crystal, case, method, remark, Ru-O distance in the transition state (breaking bond) [Å], magnitude of the transition state's imaginary frequency (rigid slab) [cm-1], net Bader charge on the adsorbate in the transition state [e], zero-point correction to the forward barrier [eV]
reaction Ru(acac)2(CO)2* → Ru(acac)(CO)2* + acac* on Ru(10-15), acac: acetylacetonate, rev-vdW-DF2, DFT didn't follow the whole path, 2.29, 31, -1.41, 0.00